Computed values

Crystal, Space group, Case, Method, Remark, Mean Fermi velocity vF [×10⁵ m/s]
Y₃Rh₂Si₃, #63, r2SCAN-optimized geometry with lattice parameters a < b < c, LAK, -, 3.01
YNi₄B, #191, r2SCAN-relaxed structure, r2SCAN, -, 4.29
TiNi₂Cu, #59, "after r2SCAN structural relaxation, unit cell with a < c < b", LAK, -, 4.22
Cr3Si-type Mo₃Pt, -, r2SCAN-relaxed structure, PBEsol, the lattice has imaginary phonons at 295 K in one or more functionals, 4.44
MgNi6Si6, P6/mmm, r2SCAN structure, LAK, -, 5.17
Cs₄Au₇Sn₂, #166, r2SCAN-relaxed structure, PBEsol, -, 5.50
ZrCoP, #62, "DFT-r2SCAN optimised structure, b0 < a0 < c0", LAK, -, 2.45
SrHg₃, #194, r2SCAN-relaxed structure, r2SCAN, -, 7.96